Computed values

## Si2CGe [Cm], point defect B_C (site 1 of 3), x_B = 16.7%
GFN1-xTB (tight binding) results
DOS near EF (about ±0.4 eV): 0.116 states/eV per atom

## NbTiO4 [F222]
GGA-PBEsol results
a: 5.518 angstrom
lattice parameter b: 5.519 angstrom
c-axis length: 9.559 angstrom
crystal density: 4.673 g/cc
mean distance to the closest neighbouring atom: 1.987 angstrom
mean nearest-neighbour (NN) distance of titanium for a coordination number of 6: 1.994 angstrom

## Mn [Fm-3m], (311) surface, 13.6 Å film
DFT-LDA results
remark: doubtful
DOS near EF (about ±0.2 eV): 1.484 states/eV per atom

## orthorhombic SnAg3(001) surface, 15.8 Å thin film
GGA-PBE results
surface energy per unit area: 0.56 J m⁻²

## ordered In0.2Ga0.8P0.4Sb0.6 [Imm2]
DFT-LDA results
ω_max(Γ) of the simulation cell: 354.4 cm^-1
formation energy referenced to the Imm2 phases of In5P2Sb3 and Ga5P2Sb3: 13.82 meV per atom

## Nb2CN(110) surface [P4/mmm], 4.4 Å thin film
GGA-PBE results
remark: doubtful: it includes the strain energy of another functional's geometry
surface energy per unit area: 1.26 J m⁻²

## Ga3In3As5Sb [P3m1], point defect V_As[0] (site 2 of 5), supercell of 48 atoms
r²SCAN+D4 results
remark: doubtful
net μ_spin per cell: 0.494 μB
maximum local spin moment: 0.052 μB

## Li4H3O3Cl [P21/m]
GGA-PBEsol results
average electron effective mass: 0.57 m_0

## ordered Na0.5Li0.5TaO3 [R3], point defect V_Na[0], supercell of 40 atoms
r2SCAN meta-GGA results
calculated widest DOS gap near the Fermi level EF: 4.940 eV
calculated HOMO-LUMO energy gap ΔEHL: 0.000 eV

## ordered CdS0.2Se0.4Te0.4 [Cm]
GGA-PBE results
remark: doubtful
mh* (harmonic average over directions): 0.136 m_0

## Pb2HfTiO6 [I4/m]
GGA-PBEsol results
cell volume per atom: 12.8 Å3/atom

## ordered Zr0.5Ti0.5N(110) surface [P4/mmm], 4.4 Å thin film
LDA (VWN) results
DOS near EF (about ±0.2 eV): 0.538 states/eV per atom

## PdPTe(010) surface [Cm], 9.1 Å thin film
GGA-PBE results
DOS near EF (about ±0.2 eV): 0.441 states/eV per atom

## ordered Ta0.75Nb0.25S2 [P-3m1]
rVV10 results
bulk modulus B0: 47 GPa

## ZrPtS2Se2 [P3m1], Cl substituting for S (next to 3 Zr), 1 in 8
r²SCAN+D3(BJ) results
DOS near EF (about ±0.4 eV): 0.198 states/eV per atom

## Sn3CuZr5 [P63/mcm]
PET-OMat-S (machine-learned potential) results
E_f: -0.56 eV atom⁻¹

## hexagonal tungsten mononitride(11-20) surface [P-6m2], 10.0 Å thin film
GGA-PBE results
mean distance to the closest neighbouring atom: 2.155 angstrom
film thickness (nucleus to nucleus): 8.477 angstrom
minimum atomic pair distance r_min: 2.108 angstrom

## tin(IV) selenide(10-11) surface [P6222], 10.1 Å thin film
GGA-PBE results
remark: doubtful: the cells may differ in a second way, such as a distortion that only some of them made, so their differences needn't come from the stated change
electron affinity (EA): 5.38 eV
measured: SnSe2 (P-3m1): electron affinity = 5.18 eV (n-type)

## HfTi3O8 [Cm], Bi substituting for Ti (site 1 of 3), 1 in 9
vdW-DF results
remark: doubtful
calculated widest DOS gap near the Fermi level EF: 1.192 eV

## zinc-blende gallium(III) arsenide(110) surface [F-43m], 4.0 Å thin film
HSE06@PBE results
electron affinity (EA): 3.37 eV
measured: electron affinity = 4.07 eV (single crystal, (110) face, photoelectric threshold minus gap)

## lithium chloride, film, in (10-10) orientation,, approx. thickness 14 Å, Br instead of the outermost Cl
GGA-PBE results
electron affinity (EA): 1.99 eV

## Pt2NCl [P-4m2], Te substituting for Cl, 1 in 8
GGA-PBEsol results
a: 3.053 angstrom
c-axis length: 6.562 angstrom
ΔV/V (per-atom volumes): 1.915 %

## wurtzite cadmium telluride(10-10) surface, 7.9 Å thin film
HSE06@PBE results
VBM depth below vacuum: 5.69 eV
measured: CdTe (phase not stated): ionisation energy = 5.78 eV (photothreshold)

## K2H4PN [Pm], point defect Ba_K (14-fold site), site fraction 1/8
GGA-PBE results
a: 5.578 angstrom
lattice parameter b: 4.289 angstrom
c-axis length: 6.378 angstrom
avg. dopant–NN distance (14 neighbors): 3.343 angstrom
ΔV/V (per-atom volumes): 0.296 %